Calculated properties

compound  system  method  remark  result
model ruthenium native oxide, disordered RuO$_2$ on Ru(0001), OH density 3.8 per nm²  reaction Mo(NtBu)2(NMe2)2 → C12H29MoN4* + H* (by C-H scission; Mo(NtBu)2(NMe2)2 = bis(tert-butylimido)bis(dimethylamido)molybdenum), 1.57 nm² periodic slab model  r²SCAN+rVV10  this method missed its lab check on barriers; one patch of a glass that a learned potential made  ΔE$_{TS}$ (vs. separated reactants) -2.42 eV
monoclinic ZrO$_2$(-111), hydroxylated (4.5 bridging OH per nm²)  reaction Mo(cht)(CO)3 → Mo(cht)(CO)2* + CO (Mo(cht)(CO)3 = tricarbonyl(cycloheptatriene)molybdenum), 1.33 nm² periodic slab model  r²SCAN+rVV10  not checked against measurements  E(adsorbed products) − E(separated reactants) -0.32 eV; ΔE$_{rxn}$ (separated reactants → separated products) -0.05 eV; energy cost of desorbing the volatile by-product 0.28 eV
non-crystalline HfO$_2$ with 6.7 surface OH groups per square nanometer  reaction [C4H9S]* + Y(MeCp)3 → MeCp* + [C4H9S]Y(MeCp)2 (Y(MeCp)3 = tris(methylcyclopentadienyl)yttrium) at a full inhibitor layer of butanethiol (bound by BuSH + OH* → C4H9S* + H2O; 3.3 per nm²), 1.19 nm² supercell, gas pressure 10 Pa  transition-state theory on rev-vdW-DF2//r²SCAN+rVV10  not checked against measurements; crowded by its periodic images; from a constrained structure, not a true saddle; one patch of a glass that a learned potential made; with estimated vibrations  activation energy for reaction out of the adsorbed state from the Arrhenius equation at 250 °C 1.35 eV; common logarithm of the forward reaction rate coefficient (per second, from the adsorbed state) at 250 °C -1.9
bare C54-TiSi2(001)  reaction Ru(C6H6)(chd) → C12H13Ru* + H* (by C-H scission; Ru(C6H6)(chd) = (benzene)(1,3-cyclohexadiene)ruthenium), 1.57 nm² cell  RPBE//r²SCAN+rVV10  r2SCAN+rVV10 missed its lab check on barriers; a higher saddle may lie on the way; the slab has a lower form  ΔE$_{TS}$ (vs. separated reactants) -0.63 eV
amorphous Si$_3$N$_4$ with surface densities of 4.3 NH$_2$ and 4.3 NH per nm²  reaction N-H* + Ir(MeCp)(chd) → N-Ir(MeCp)(chd·H)* (Ir(MeCp)(chd) = (1,3-cyclohexadiene)(methylcyclopentadienyl)iridium), 1.16 nm² supercell, gas pressure 10 Pa  transition-state theory on r²SCAN+rVV10  this method missed its lab check on sticking probabilities; its edge-sharing tetrahedra may be unusually reactive; one patch of a glass that a learned potential made; the saddle may be that of another motion; the slab has a lower form; with estimated vibrations  log10(A / s⁻¹) for the reaction from the adsorbed state at 250 °C 12.0; common logarithm of the forward reaction rate coefficient (per second, from the adsorbed state) at 250 °C -7.8
bare Cu(111)  reaction Ru(EtCp)2 → C14H17Ru* + H* (by C-H scission; Ru(EtCp)2 = bis(ethylcyclopentadienyl)ruthenium) at a full inhibitor layer of 1,2-ethanedithiol (bound by ethanedithiol → C2H5S2* + ½ H2; 6.1 per nm²), less one molecule per cell,, 1.48 nm² cell, gas at 10 Pa  transition-state theory on optB88-vdW//r²SCAN+rVV10  not checked against measurements; the inhibitors move aside, over an unknown barrier; the reference layer relaxed to a lower form; with estimated vibrations  activation energy for reaction out of the adsorbed state from the Arrhenius equation at 250 °C 1.72 eV; common logarithm of the forward reaction rate coefficient (per second, from the adsorbed state) at 250 °C -2.7; common logarithm of the rate coefficient for the reverse process (per second) at 250 °C 11.3; decadic logarithm of the reaction probability per incident molecule at 250 °C -11.9
bare (110) face of tungsten  reaction MoO2(acac)2 → C10H13MoO6* + H* (by C-H scission; MoO2(acac)2 = bis(acetylacetonato)dioxomolybdenum) at a full inhibitor layer of aniline (bound by aniline → C6H6N* + ½ H2; 2.7 per nm²), 1.48 nm² periodic slab model  r²SCAN+rVV10  not checked against measurements; a product has no bond to the surface, and might desorb  E(adsorbed products) − E(separated reactants) -1.27 eV
bare (0001) face of ruthenium  reaction [C4H10O3Si]* + Ru(tmm)(CO)3 → [C4H10O3Si]Ru(tmm)(CO)2* + CO (Ru(tmm)(CO)3 = tricarbonyl(trimethylenemethane)ruthenium) at a full inhibitor layer of butyltrihydroxysilane (bound by Si(nBu)(OH)3 → SiC4H11O3* + ½ H2; 5.1 per nm²), less one molecule per cell,, 1.57 nm² supercell, gas pressure 10 Pa  transition-state theory on r²SCAN+rVV10  not checked against measurements; the reference layer relaxed to a lower form; with estimated vibrations  log10(net TOF / s⁻¹) at 150 °C, without competing reactions -19.2; log10(net TOF / s⁻¹) at 250 °C, without competing reactions -15.7; log10(net TOF / s⁻¹) at 350 °C, without competing reactions -13.4